In the lab, Fe1 Lu1 O3 (orthorhombic perovskite, Pnma) shows an optical gap of 2.06 eV (powder, UV-visible absorbance).
Q: What does r2SCAN+U give for orthorhombic Fe1 Lu1 O3 (space group Cmcm, #63)?
A: The calculated direct band gap is 1.98 eV.

Task: estimate the HSE06 result for CsNaLu2O4 (space group R-3m).
Answer: mean atomic volume 15.4 Å3/atom